Computed values

Calculations on HCOOH adsorbed on the (111) face of rhodium after preadsorption of 1.9 C5H4CH3 groups per nm² (lateral cell area: 1.57 nm²) with optB88-vdW//rev-vdW-DF2 (remark: the same calculation in rev-vdW-DF2 missed its lab check on clean surfaces; an adsorbed state may be short-lived; the clean surface's cell may differ in width) yield a change in E_ads with respect to the pristine surface (positive = less strongly bound) of 0.08 eV.

With transition-state theory with Eckart tunneling on PBE0-D3(BJ)//ωB97X-D3(BJ), we obtain for the gas-phase protolysis MoO2F2 + (CH3)3CNH2 → MoO2((CH3)3CNH)F + HF (remark: the same calculation in ωB97M-V missed its lab check on rates) a common logarithm of the high-pressure limiting rate coefficient in cm³ molecule⁻¹ s⁻¹ at 100 °C of -17.5, a common logarithm of the high-pressure limiting rate coefficient in cm³ molecule⁻¹ s⁻¹ at 200 °C of -17.1, a common logarithm of the high-pressure limiting rate coefficient in cm³ molecule⁻¹ s⁻¹ at 300 °C of -16.7 and a common logarithm of the high-pressure limiting rate coefficient in cm³ molecule⁻¹ s⁻¹ at 400 °C of -16.5.

Calculations on the reaction Ru(chd)(CO)3(g) + Al(C2H5)3(g) → RuAl(s) + chd(g) + 3 C2H4(g) + 3 CO(g) + 3/2 H2(g) (chd: 1,3-cyclohexadiene) with r2SCAN+rVV10//rev-vdW-DF2 (remark: this method missed its lab check, putting depositions too far uphill) yield a reaction energy from total electronic energies of 4.59 eV, a free energy change of the reaction at 200 °C, 1 bar of each gas of -0.24 eV, a free energy change of the reaction at 300 °C, 1 bar of each gas of -1.12 eV and a free energy change of the reaction at 400 °C, 1 bar of each gas of -1.99 eV.

With LAK on r2SCAN geometries, we obtain for an O atom (bonded to 1 In and 3 Zn at 1.91 to 2.26 Å) in amorphous oxide of In and Zn in the atomic ratio 5:1 (quenched, defect-free, sample ID 3) (remark: such values missed their lab check; a learned potential made the glass) a C_Q(¹⁷O) of -2.66 MHz.

With HSE, we obtain for an yttrium-for-aluminum substitution paired with a carbon-for-oxygen substitution in α-aluminium oxide (space group R3̄c) (energetically preferred configuration in each charge state) (remark: not checked against measurements) a relaxation volume of the defect with charge 0 of 18.1 Å3.

Calculations on Al on Ti's site in rutile TiO2 (space group P42/mnm) (net spin 1 μB at charge 0 and 0 μB at charge -1) with DD-r2SCAN (remark: depends on the cell's size; such barriers missed their lab check, and real ones can be far lower) yield a classical activation energy for electron capture at charge 0, from the CC diagram of 0.64 eV.

With DD-PBE0 on HSE06 geometries, we obtain for Cl on C's site next to interstitial F in 4H-SiC (space group P63mc) (4H polytype, charge -1, spin 1/2, on the hexagonal site of C, about C1 symmetry, nucleus: Cl with 3 Si at 2.03 to 2.53 Å and 1 F at 2.20 Å, part of the defect, 2.53 Å from the atom with the most spin) (remark: the sign means little, as η is near 1) a ³⁵Cl nuclear quadrupole coupling constant e²qQ/h of 14.7 MHz.

With LAK on r2SCAN geometries, we obtain for an In atom (bonded to 6 O at 2.04 to 2.44 Å) in amorphous oxide of In and Ga in the atomic ratio 1:5 (quenched, defect-free, sample ID 7) (remark: such values missed their lab check, which had only other elements; a learned potential made the glass) an indium-115 quadrupolar coupling C_Q of -279 MHz.

Calculations on gaseous c-C4F6 (name: hexafluorocyclobutene) with binary-encounter-Bethe (BEB) theory on G0W0 levels//ωB97X-D3(BJ) (remark: not checked against measurements) yield a total electron-impact ionization cross section at 100 eV of 12.8 Å², a total electron-impact ionization cross section at 200 eV of 11.7 Å², a total electron-impact ionization cross section at 500 eV of 7.76 Å² and a total electron-impact ionization cross section at 1000 eV of 4.95 Å².

Calculations on C_O with added F near the a-Al₂O₃/a-InGaZnO₄ interface (1.2 Å from interface 1 on the amorphous InGaZnO₄ side) with HSE (remark: one site in one model; a metastable level; the glass itself may hold the carrier; a nearby site is lower; a lower state of another sort isn't counted; includes a wider rearrangement of the stack; this method missed its lab check) yield a +4/+3 CTL referenced to the VBM of amorphous InGaZnO₄ of 0.72 eV.

With DD-r2SCAN, we obtain for substitutional tin paired with substitutional boron in cubic diamond (carbon) (energetically preferred configuration in each charge state) an algebraically smallest eigenvalue of Pij, the elastic dipole tensor, in the +1 charge state with EF at the valence-band edge (positive if the crystal expands) of 34.8 eV, an elastic dipole tensor, middle principal component, q = +1, EF at VBM, positive if the defect expands the lattice of 56.1 eV and a P_max(q = +1, EF = E_VBM), largest eigenvalue of the elastic dipole tensor (positive = expansion) of 56.1 eV.

Calculations on an N atom (bonded to 3 H, and to W of the surface) of intact adsorbed NH3 on bare W(110) (coverage 0.88 per nm²) with RPBE ΔSCF on r2SCAN+rVV10 geometries (remark: not checked against measurements) yield a XPS chemical shift of N 1s vs. N bonded to 3 H in NH₃(g) (adsorbate-free surface work function added) of -0.66 eV.

Calculations on interstitial bromine in platinum (Pt) (space group Fm3̄m) (minimum-energy position, CN = 4 (Br–Pt), via dissociation of HBr into dissolved Br and free H₂) with r²SCAN (remark: not checked against measurements; run without spin, though r2SCAN would give the crystal moments; the small cell strains the interstitial, raising its energy) yield a dissolution energy neglecting zero-point vibrations of 7.28 eV and an E_sol (with ZPE) of 7.30 eV.

With r²SCAN, we obtain for an O atom (bonded to 2 In and 1 Zn; 3.93 Å from the defect) at interstitial H (charge +1; as a hydroxyl; nearest metals Zn at 2.3 Å, Zn at 2.6 Å, In at 2.7 Å, Ga at 2.7 Å and Zn at 2.7 Å) in amorphous InGaZnO4 (cooled at 270 K/ps) (remark: not checked against measurements; a learned potential made the glass; without the cell's charged background, about 0.2 eV higher per unit of positive charge; with the core hole its sign may differ) an initial-state O 1s core-level binding energy shift relative to the O average in the defect-free film of -0.40 eV and a change in the atom's initial-state O 1s binding energy on introducing the defect of 0.04 eV.

With ωB97X-D3(BJ), we obtain for gaseous Sc(SiCl3)Cp2 a magnitude of the dipole moment of 4.21 D.

With HSE06 on r2SCAN geometries, we obtain for an O atom (bonded to 3 In and 1 Zn; 3.79 Å from the defect) at interstitial H (charge +1; as a hydroxyl; nearest metals Zn at 2.3 Å, Ga at 2.5 Å, Ga at 2.6 Å, In at 2.6 Å and In at 2.9 Å) in amorphous In-Ga-Zn-O (In:Ga:Zn = 2:1:3) (remark: such values missed their lab check; a learned potential made the glass) a C_Q(¹⁷O) of 2.30 MHz.

With GGA-PBEsol, we obtain for Ag substituting for Cu at the (112)[1-10] symmetric tilt grain boundary in θ-CuAl2 (1.21 solute atoms per nm²) (remark: not checked against measurements; may include another fault beside the boundary; a lower structure may exist) a segregation energy at the most favourable site relative to the corresponding bulk CuAl₂ site, negative if bound of -0.38 eV.

With r2SCAN ΔSCF on r2SCAN+rVV10 geometries, we obtain for an O atom (bonded to Mo, and to Ta of the surface) of intact adsorbed MoO2Cl2 on a-Ta₂O₅ (4.7 OH/nm²) (at a coverage of 0.79/nm²) (remark: its lab check passed, but had no case like this; one small patch, and a learned potential made the glass; the surface is metastable, as it has a lower form) an O 1s binding energy (referenced to the vacuum level of the adsorbate-free surface, calibrated to one measured line) of 535.64 eV, a ΔBE(O 1s) vs. the substrate peak of 0.41 eV, an O 1s XPS shift due to initial-state effects, measured from the substrate's own peak of 0.71 eV and a final-state contribution to the O 1s core-level shift relative to the substrate peak of -0.30 eV.

With rev-vdW-DF2, we obtain for a single Nb adatom on bare NiAl(110) (remark: the same calculation in r2SCAN+rVV10 missed its lab check on barriers) a lowest hopping diffusion barrier of 0.700 eV and an adatom migration barrier for hopping in the second most favourable direction of 0.918 eV.

With optB86b-vdW on r2SCAN geometries, we obtain for interstitial platinum (Ptᵢ) diffusion in titanium silicocarbide (Ti₃SiC₂) (space group P6₃/mmc) (remark: not checked against measurements) a migration barrier within the (001) plane of 0.20 eV and a formation energy of the highest transition state for Pt migration, referenced to bulk Pt of 0.41 eV.

Calculations on an ordered monolayer of the amine C12H27N (R-NH2 → RNH2*, R = dodecyl) on clean Al(111) single-crystal surface (surface density 4.84 molecules per nm², 1 in each cell) with r2SCAN+rVV10 on rev-vdW-DF2 geometries (remark: this kind of calculation missed its lab check; such changes were mostly too negative; a thicker slab binds a little more weakly) yield a work function difference (coated minus uncoated) of -2.90 eV.

With r2SCAN+rVV10, we obtain for a Ti atom (bonded to 4 N, and to N of the surface) of intact adsorbed Ti(NMe2)4 on β-Si₃N₄ (0001) surface without adsorbates (at a coverage of 0.67/nm²) (remark: the surface is metastable, as it has a lower form; at best metastable, as a reacted form is lower) a min. Ti-N bond distance of 1.90 Å, a largest bond length d(Ti–N) of 2.17 Å, a length of the Ti-N bond to the substrate of 2.05 Å and a z coordinate relative to the highest non-hydrogen atom of the slab without adsorbate of 2.0 Å.

Calculations on the band of the symmetric Ir-N stretch of N bonded to two C and two Ir (mixed with the skeletal bend at Si bonded to three C and Ir; one mode per cell) at the reacting site before the step SiMe3* → SiMe2* + Me* (earlier: SiMe3(NMe2) dissociates at its bond to NMe2) on uncovered (111) face of iridium (A_cell = 1.0 nm²) with GGA-PBEsol (remark: not checked against measurements) yield an integrated IR absorption intensity per cell, polarised along the surface normal of 1.0 km/mol.

With PBEsol on r2SCAN geometries, we obtain for an additional tungsten atom in the amorphous Ru₄₆W₂₈N₂₆ matrix (seeded in the largest open-volume sites and relaxed, site-averaged) (remark: the same calculation in r2SCAN missed its lab check; a learned potential made the glass; single hops understate the barrier to diffusion) a lowest hopping barrier (single jump) of 1.68 eV and a solution energy at the saddle point of the lowest-barrier hop, relative to bulk W of 1.82 eV.